ordered Cs0.75Rb0.25AsO2 (#6); r²SCAN; formation energy: -1.66 eV per atom
ordered PdGe0.5Si0.5 (#31), (100) face, 6.9 Å film; GGA-PBE; mean distance to the nearest neighbour: 2.436 Å; distance between the film's outermost nuclei: 5.198 Å; shortest distance between two atoms: 2.368 Å
Hf2ZrTaSe8 (C2/m), sheet, 1 layer; rev-vdW-DF2; work function: 5.20 eV
MoSeTe (#186); LDA (VWN); hole mass (harmonic mean over directions): 1.171 m_e